Computed values

Formula & Functional & Remark & ΔE$_{form}$ (ref. CH$_{4}$(g) and H$_{2}$(g)) [eV] \\
\hline
atomic C adsorbed on Al-terminated Ni2Al3(10-11) & r2SCAN+rVV10//rev-vdW-DF2 & the same calculation in rev-vdW-DF2 missed its lab check & 1.06 \\